Task: estimate the vdW-DF2 result for (2,4-dimethylpentadienyl)(ethylcyclopentadienyl)ruthenium adsorbed on bare W(110) (non-dissociative adsorption, θ = 0.88 nm⁻²) (remark: partly dissociated, with a bond stretched by over 18%).
Answer: d_min(Ru_ads-W_surf) 2.50 angstrom